With hybrid DFT (HSE06), we obtain for a (110) slab of NRhZr3 (Cmcm, orthorhombic) (12.5 Å film) a density of states within about 0.2 eV of the Fermi level of 0.515 states/eV per atom.

With r²SCAN+D3(BJ)-ATM, we obtain for sodium replacing rubidium in CN5O2Rb (P1, triclinic) (1 in 4) a calculated widest gap near the Fermi level of 3.075 eV and a calculated gap between filled and empty levels of 3.075 eV.

With r²SCAN+SOC, we obtain for tungsten replacing tantalum (next to 6 Mo and 2 Ta) in MoTa2 (P-3m1, trigonal) (1 in 24) a density of states within about 0.4 eV of the Fermi level of 0.914 states/eV per atom.

Calculations on Ca3Ge4Ir2 (C2/m, monoclinic) with DFT-PBEsol yield a lowest optical phonon at the zone centre (negative if imaginary) of 72.05 cm⁻¹.

With DFT-PBEsol, we obtain for NaO6Zr3 (Cm, monoclinic) a density of states within about 0.4 eV of the Fermi level of 0.339 states/eV per atom.

With DFT-PBEsol, we obtain for the neutral niobium vacancy in Nb2VW (P4/mmm, tetragonal) (32-atom cell) (remark: not the ground state; doubtful) a density of states within about 0.4 eV of the Fermi level of 1.208 states/eV per atom.

With r²SCAN+D3(BJ)-ATM, we obtain for HfMg2Pt3 (P-3m1, trigonal) a density of states within about 0.4 eV of the Fermi level of 0.441 states/eV per atom.

With hybrid DFT (HSE06), we obtain for Zn substituting for Hg in Sr2HgO2Br2 (C2/m) (1 in 4) a calculated widest gap near the Fermi level of 4.628 eV and a calculated gap between filled and empty levels of 4.628 eV.

With DFT (LDA), we obtain for a (010) slab of ordered Cd0.25Zn0.75S (Cm, monoclinic) (3.9 Å film) an ionization potential of 6.40 eV.

Calculations on a neutral interstitial hydrogen atom in C4O3Zr8 (C2/m, monoclinic) (30-atom cell) with r²SCAN+D3(BJ)-ATM yield a density of states within about 0.4 eV of the Fermi level of 0.335 states/eV per atom.

Calculations on BaMgO2 (Pnma) with SevenNet-0 (machine-learned potential) yield a bulk modulus of 77 GPa.

With hybrid DFT (HSE06), we obtain for neutral copper on the germanium site in AlCuGe (F-43m, cubic) (24-atom cell, from the pure elements) (remark: doubtful: it includes the strain energy of another functional's geometry) a formation energy of 0.10 eV.

With DFT (r2SCAN), we obtain for hafnium replacing zirconium in Ge2WZr2 (P4/mbm, tetragonal) (1 in 12) a density of states within about 0.4 eV of the Fermi level of 0.321 states/eV per atom.

With vdW-DF2, we obtain for a freestanding sheet of MoSe4Ta (Pmma, orthorhombic) (1 layer) (remark: doubtful: it includes the strain energy of another functional's geometry) a formation energy of -0.45 eV per atom.

Calculations on a (001) slab of Co4FeNi8 (C2/m, monoclinic) (10.1 Å film) with BEEF-vdW yield a net magnetic moment of 1.14 μB per atom.

With WC, we obtain for Cs3NaTe4 (Immm) (remark: doubtful: it includes the strain energy of another functional's geometry) a formation energy of -0.89 eV per atom.